| Formula | System | Theory | Remark | E(q) − [E(q+1) + E(q−1)]/2 (positive means charge state q is never stable) [eV] |
|---|---|---|---|---|
| amorphous indium gallium zinc oxide with an atomic ratio of In:Ga:Zn = 1:3:2 | O vacancy with one H 3.6 Å away (charge 0; as H on metal; the missing O was bonded to 1 Ga and 3 Zn; the metals nearest to the vacant site are Zn at 1.4 Å, Ga at 1.8 Å, Ga at 3.2 Å, Zn at 3.4 Å and Ga at 3.6 Å) | hybrid DFT (HSE06) | not checked against measurements; a learned potential made the glass | 1.99 |